D03 Fe3Ga (moments aligned ferromagnetically) was studied in vdW-DF-cx, where its magnetic moment per atom equals 1.48 Bohr magnetons per atom. MgZnCl4 (space group C2/m) (+2.4% biaxial strain in the (100) plane) was studied in PBE+D3(BJ), where its largest Mg–ligand distance in the first coordination shell equals 2.524 Å and its perpendicular strain ε⊥ along the (100) normal equals -1.576 %. Within r2SCAN, a sheet of In4TeSeS2 (-1% uniaxial strain in its plane, at right angles to a shortest lattice vector) is found to have a lateral strain ε_lat (in-plane) of 0.286 %. Within r2SCAN, InScO3 (space group P3m1, No. 156) is found to have an a-axis lattice constant of 3.383 Å, a c of 5.964 Å, a mass density of 5.836 g/cc, an average nearest-neighbour interatomic distance of 2.120 Å, a shortest O–X distance (X in the first shell) of 2.001 Å and a largest O–ligand distance in the first coordination shell of 2.902 Å.